formula	symmetry	case	measured	functional	formation energy [eV atom⁻¹]
Mn₂Fe₃Al₄	I4/mmm, #139	nonmagnetic calculation	-	DFT-r2SCAN	-0.05
Cu2SnSe2S	Cmc21	-	-	DFT-HSE06	-0.39
Nd2MgSb4	P-4m2	-	-	r²SCAN+rVV10	-0.92
rock-salt LaN	Fm-3m	-	formation enthalpy = -301.7 kJ/mol, or -1.5633 eV/atom (298 K)	r²SCAN+rVV10	-1.58
Hg2GeSiAs4	I-4	-	-	DFT-PBEsol	0.01
Ti₄GaC₃	P6₃/mmc, #194	-	-	DFT-r2SCAN	-0.94
Bi₂MgNb₂O₉	I4/mmm, #139	-	-	r²SCAN+rVV10	-2.27
Co2SbTe2	P63/mmc	-	-	r²SCAN+rVV10	-0.11